Q: What does DFT-r2SCAN give for an In atom (with a share of the trapped electrons; neighbours O at 2.15, 2.17, 2.25 and 2.30 Å; nearest metal Ga at 2.76 Å; 2.13 Å from the defect) at an O vacancy with one H 3.9 Å away (charge -1; as H on metal; the missing O was bonded to 2 Ga and 1 Zn; the metals nearest to the vacant site are Ga at 1.3 Å, Ga at 2.1 Å, In at 2.1 Å, Ga at 3.3 Å and Ga at 3.4 Å) in In-Ga-Zn oxide (amorphous, 1:2:1 metal atomic ratio) (remark: such values missed their lab check, which had only other elements; a learned potential made the glass; metals trap two of the electrons, and in HSE06 such forms are almost never as stable as charge +1)?
A: The C_Q(¹¹⁵In) is 389 MHz and the quadrupolar asymmetry parameter ηQ is 0.80.

Task: estimate the DFT-r2SCAN result for an In atom (bonded to 5 O; 3.48 Å from the defect) at an O vacancy holding one H (charge -1; as H on metal; the missing O was bonded to 3 In; nearest metals In at 1.8 Å, In at 2.1 Å, In at 2.7 Å, In at 3.5 Å and In at 3.6 Å) in amorphous In-Zn oxide (In:Zn = 2:1) (remark: such values missed their lab check, which had only other elements; a learned potential made the glass; it may ionize in a larger cell; metals trap two of the electrons, and in HSE06 such forms are almost never as stable as charge +1).
Answer: C_Q(¹¹⁵In) 87 MHz and quadrupolar asymmetry parameter ηQ 0.38